| Formula | Functional | Surface energy σ [J/m²] |
|---|---|---|
| thortveitite-type Sc2Ge2O7(20-1) slab | r2SCAN | 1.1 |